| compound | symmetry | case | theory | vacuum work function [eV] | measured |
|---|---|---|---|---|---|
| NiSi | No. 59 | (010) facet, 6.5 Å thick film | PW91 | 4.86 | NiSi (Pnma): work function 4.7 eV |